crystal, symmetry, method, result
intermetallic CaTaPd6, P4/mmm, r²SCAN, states at Fermi level with spin-orbit coupling 0.25 per eV per atom
Mn2IrSi (manganese iridium silicide), I-4m2, r²SCAN, states at Fermi level with spin-orbit coupling 0.48 per eV per atom; cohesive energy with spin-orbit coupling 4.84 eV/atom
intermetallic V2PdPt3, Pmm2, r²SCAN, states at Fermi level with spin-orbit coupling 0.52 per eV per atom
Hf3Ni2Rh, Cmmm, r²SCAN, states at Fermi level with spin-orbit coupling 0.62 per eV per atom; cohesive energy with spin-orbit coupling 5.97 eV/atom
intermetallic Sc4NiPt2, R-3m, r²SCAN, states at Fermi level with spin-orbit coupling 0.54 per eV per atom; cohesive energy with spin-orbit coupling 5.37 eV/atom
ordered SrIr2Sb0.5As1.5, P-4m2, r²SCAN, states at Fermi level with spin-orbit coupling 0.43 per eV per atom
LuAuSi (lutetium gold silicide), P-6m2, r²SCAN, states at Fermi level with spin-orbit coupling 0.14 per eV per atom
intermetallic NiPt5Zn2, Pbam, r²SCAN, states at Fermi level with spin-orbit coupling 0.73 per eV per atom; cohesive energy with spin-orbit coupling 4.49 eV/atom
Ti2MnIr2AuAl2, P-4m2, r²SCAN, states at Fermi level with spin-orbit coupling 0.30 per eV per atom
Ag5BiSe4 (silver bismuth selenide), C2/m, r²SCAN, states at Fermi level with spin-orbit coupling 0.002 per eV per atom
intermetallic Mg3AuIn, C2/m, r²SCAN, states at Fermi level with spin-orbit coupling 0.31 per eV per atom
Ni4Pt5, C2/m, r²SCAN, states at Fermi level with spin-orbit coupling 1.13 per eV per atom; cohesive energy with spin-orbit coupling 4.97 eV/atom
NaPbCu2Cl6, P1, r2SCAN+U+rVV10, states at Fermi level with spin-orbit coupling 0.13 per eV per atom
Y4Ir2Au, R-3m, r²SCAN, states at Fermi level with spin-orbit coupling 0.49 per eV per atom
intermetallic Ni2TaSn, P63/mmc, r²SCAN, states at Fermi level with spin-orbit coupling 0.61 per eV per atom
LiPa8S17 (lithium protactinium sulfide), C2/m, r²SCAN, states at Fermi level with spin-orbit coupling 0.69 per eV per atom
Ga4SnBi, F-43m, r²SCAN, states at Fermi level with spin-orbit coupling 0.46 per eV per atom
intermetallic YRhSn, Pnma, r²SCAN, states at Fermi level with spin-orbit coupling 0.52 per eV per atom
La4IrS3 (lanthanum iridium sulfide), I4/mmm, r2SCAN+rVV10, states at Fermi level with spin-orbit coupling 0.96 per eV per atom; cohesive energy with spin-orbit coupling 6.07 eV/atom
La8Sb5Te, I-4, r2SCAN+rVV10, states at Fermi level with spin-orbit coupling 1.06 per eV per atom
Y2PuN3 (yttrium plutonium nitride), C2/m, r²SCAN, states at Fermi level with spin-orbit coupling 0.47 per eV per atom
Ca4Cu3Am2O8Cl4, I4/mmm, r2SCAN+U+rVV10, states at Fermi level with spin-orbit coupling 0.23 per eV per atom
Co3Te8 (cobalt telluride), R-3, r²SCAN, states at Fermi level with spin-orbit coupling 0.19 per eV per atom
PdPtGa, Pnma, r²SCAN, states at Fermi level with spin-orbit coupling 0.36 per eV per atom
Sc6Ir5Ga, Immm, r²SCAN, states at Fermi level with spin-orbit coupling 0.17 per eV per atom
HfNbGaC, P-3m1, r²SCAN, states at Fermi level with spin-orbit coupling 0.28 per eV per atom
HfNi3P2, C2/m, r²SCAN, states at Fermi level with spin-orbit coupling 0.45 per eV per atom; cohesive energy with spin-orbit coupling 5.26 eV/atom
intermetallic Cu5Au4, P-1, r²SCAN, states at Fermi level with spin-orbit coupling 0.29 per eV per atom
Hf2ZrInB, P4/mmm, r²SCAN, states at Fermi level with spin-orbit coupling 0.50 per eV per atom
intermetallic Ru2Rh3Pt3, Immm, r²SCAN, states at Fermi level with spin-orbit coupling 0.98 per eV per atom; cohesive energy with spin-orbit coupling 5.46 eV/atom
SrLaAuGe (strontium lanthanum gold germanide), F-43m, r²SCAN, states at Fermi level with spin-orbit coupling 0.06 per eV per atom
intermetallic Hf2MoIr, Fm-3m, r²SCAN, states at Fermi level with spin-orbit coupling 0.95 per eV per atom